Simulation summary

CaAs2O6 (P-31m)
functional: DFT-HSE06
calculated smallest direct gap: 5.727 eV

MgCu₂SiS₄ (Pc, #7)
functional: PET-OMat-S (machine-learned potential)
lowest optical phonon at the zone centre (negative if imaginary): 60.40 cm⁻¹

thallium silver selenide (TlAgSe) (P4/nmm, #129), same cell size and shape as KAgSe
functional: r²SCANh
calculated smallest direct gap: 1.503 eV

strontium thorium lithium telluride (Sr₂ThLi₂Te₅) (C2/m, #12)
functional: DFT-r2SCAN
hole mass (harmonic mean over directions): 0.494 m_e